DFT results

Calculations on CsCaI3 in R-3c with PET-OMat-S (machine-learned potential) yield an E_f of -1.7 eV per atom.

With DFT-r2SCAN, we obtain for the (010) surface of CoAsS in Pmn21 (18.1 Å film) a surface energy γ of 1.9 J m⁻².